Simulation summary

Formula; Symmetry; Method; Result
Heusler InFeCo₂; Fm3̄m, cubic; DFT (PBEsol); "phonon-limited resistivity along the most conductive direction at 300 K 5.53 μΩ-cm; mean spin polarisation of the phonon-limited current 71 %; magnitude of the mean phonon-limited current spin polarization 71 %; phonon-limited current spin polarization P, maximized over direction 71 %"
Be₃CuMgLi; R3m, rhombohedral; DFT (PBEsol); "phonon-limited resistivity along the most conductive direction at 300 K 7.64 μΩ-cm; ρ_max/ρ_min over crystal directions 1.15; phonon contribution to the electrical resistivity at 77 K (Ziman formula) 0.43 μΩ-cm; phonon-limited TCR at 300 K 0.48 % per K; electron mean free time in the Drude model at 300 K 18.5 fs; PBEsol plasma energy 5.62 eV"
In₂Sr; P6₃/mmc, hexagonal; DFT (r2SCAN); "phonon-limited resistivity along the most conductive direction at 300 K 34.99 μΩ-cm; ρ_max/ρ_min over crystal directions 2.26; Ziman resistivity ρe-ph at T = 77 K (r²SCAN) 8.75 μΩ-cm; temperature coefficient of the phonon-limited resistivity at 300 K in r2SCAN 0.345 % per K; τ_Drude (300 K, r2SCAN) 43.8 fs; unscreened plasma frequency ωp from the r²SCAN functional 1.61 eV"
Bi₂YLu; R3̄m, rhombohedral; DFT (PBEsol); "phonon-limited resistivity along the most conductive direction at 300 K 19.70 μΩ-cm; ρ_max/ρ_min over crystal directions 1.01; phonon contribution to the electrical resistivity at 77 K (Ziman formula) 3.73 μΩ-cm; phonon-limited TCR at 300 K 0.35 % per K; electron mean free time in the Drude model at 300 K 33.0 fs; PBEsol plasma energy 2.74 eV"
Al₂Zn₂Ca; I4/mmm, tetragonal; DFT (PBEsol); "phonon-limited resistivity along the most conductive direction at 300 K 7.74 μΩ-cm; ρ_max/ρ_min over crystal directions 1.26; phonon contribution to the electrical resistivity at 77 K (Ziman formula) 1.12 μΩ-cm; phonon-limited TCR at 300 K 0.38 % per K; electron mean free time in the Drude model at 300 K 14.8 fs; PBEsol plasma energy 6.31 eV"
Nb5Si3B; P63/mcm; DFT (r2SCAN); phonon-limited resistivity along the most conductive direction at 300 K 34.85 μΩ-cm
GaZnNi₃Ge; P6̄m2, hexagonal; DFT (PBEsol); "phonon-limited resistivity along the most conductive direction at 300 K 4.15 μΩ-cm; ρ_max/ρ_min over crystal directions 5.82; 300 K nanowire resistivity for a square cross section 8 nm on a side 7.2 μΩ-cm"
L10 CdPd; -; DFT (PBEsol); "phonon-limited resistivity along the most conductive direction at 300 K 2.13 μΩ-cm; ρ_max/ρ_min over crystal directions 1.97; phonon contribution to the electrical resistivity at 77 K (Ziman formula) 0.62 μΩ-cm; phonon-limited TCR at 300 K 0.35 % per K; electron mean free time in the Drude model at 300 K 31.1 fs; PBEsol plasma energy 7.04 eV"